VWO5 [I4mm], at 12 gigapascals; GGA-PBE; volume strain ε_V -8.478 %
NaScBi2Sb2 [Pm]; GGA-PBEsol (remark: doubtful); total density of states (TDOS) at E_F 0.487 states/eV per atom
Nb2W2SSe7 [P3m1], at 8 GPa; r2SCAN+D3(BJ); mean atomic volume 18.7 Å³/atom
KLaFeTaO6 [F-43m]; PET-OMat-S (machine-learned potential); lowest optical phonon frequency at Γ (imaginary shown as negative) -155.1 1/cm
Bi2Fe2Ga2O9 [Pbam]; PBE+U; formation energy -1.88 eV/atom
Zr2TiSiO8 [Cmm2]; GGA-PBE; mean atomic volume 11.1 Å³/atom
ordered Sn0.25Ge0.75 [P-3m1], +4.5% biaxial strain in (0001), no Poisson relaxation; GGA-PBEsol; energy difference ΔE with respect to the unstrained lattice 42.73 meV per atom; average in-plane normal stress (+ tensile, − compressive) 5.316 GPa
Sn2SiGeO8 [Pmmm]; SevenNet-0 (machine-learned potential); mean atomic volume 10.8 Å³/atom
Ba2ZnN2 [I4/mmm], -2% biaxial strain parallel to (100); PBE0@PBE; calculated band-gap energy 1.71 eV
InGaAlP3 [P3m1], -1% biaxial strain parallel to (10-10); GGA-PBE; calculated minimum direct band gap 1.169 eV
wurtzite ZnTe, +1.6% biaxial strain parallel to (0001); GGA-PBE (remark: doubtful); average high-frequency dielectric constant 8.914 [expt.: unstrained ZnTe (F-43m): electronic permittivity = 7.3 (optical dielectric constant)]
WC-type HfN; LDA; formation energy -1.74 eV/atom [expt.: HfN (B1, Fm-3m): formation enthalpy = -88.2 kcal/mol (298 K)]